First-principles data

an intermediate of the gas-phase ligand exchange Ni(CH2CHCH2)Cp + AlI3 → NiCpI + Al(CH2CHCH2)I2 (singlet, with both the old and the new bonds) was studied in ωB97X-D3(BJ), where its d(Al–C) for the bond formed by the reaction equals 1.98 Å and its MBO(Al–C) for the bond formed during the reaction equals 0.98. Within r²SCAN+rVV10, coherently strained Os on Mo(100) (2 monolayers) (remark: the slab's magnetism may be an artefact) is found to have a surface work function of 4.70 eV, a shortest distance between the first layer and substrate Mo atoms of 2.74 Å, a Bader charge per atom in the first layer of -0.29 e, an unsigned Hirshfeld spin moment per atom in the outermost layer of 0.01 Bohr magnetons and a d-band center of the top layer relative to the Fermi level of -1.92 eV.